Computed values

Formula, Space group, Theory, Average distance from the Pt site to its 8 nearest neighbors [Å]
monoclinic platinum cobalt nickel silicide PtCo₂NiSi₈, C2/m, r2SCAN meta-GGA, 2.465